DFT results

According to DFT-HSE06, the (010) surface plane of SnSi3C (Imm2, no. 44) (3.8 Å slab) has a vacuum work function of 4.45 eV. At the DFT-r2SCAN level, the (100) surface plane of ZrTi3Nb3 (P2_1/m, no. 11) (13.3 Å slab) shows a vacuum work function of 3.53 eV. According to DFT-HSE06, the (11-20) surface plane of PdAuSnBi (P3m1, no. 156) (8.6 Å slab) has a vacuum work function of 4.46 eV. At the rVV10 level, a 2D form of HfSeTe (Cm, no. 8) (2 ML) shows a vacuum work function of 4.95 eV. According to DFT-PBEsol, the (010) surface plane of ZrCoGa2 (Cmcm, no. 63) (9.4 Å slab) has a vacuum work function of 3.72 eV. At the SOGGA level, the (110) surface plane of Y4RuNi3 (P4/mmm, no. 123) (4.7 Å slab) shows a vacuum work function of 3.03 eV. At the r2SCAN+rVV10 level, the (11-20) surface of IrCo4Ag3 (P3m1) (4.0 Å film) shows a vacuum work function of 4.39 eV. According to HSEsol, the (100) surface of MnAu2Ag (I-4m2) (4.0 Å film) has a vacuum work function of 4.55 eV. According to DFT-r2SCAN, the (110) surface plane of TiTaNbRh (P4mm, no. 99) (4.5 Å slab) has a vacuum work function of 4.28 eV. At the WC level, a (100) film of Ta4Mo (about 11 Å thick ({210} on the underlying cubic axes), with Zr for the outermost Ta) shows a vacuum work function of 3.05 eV. According to DFT-PBEsol, the (110) surface plane of ordered Hf0.5Zr0.5Ga (I4_1md, no. 109) (8.1 Å slab) has a vacuum work function of 4.40 eV. According to DFT-r2SCAN, the (001) surface plane of CoNi (C2/m, no. 12) (3.8 Å slab) has a vacuum work function of 4.81 eV.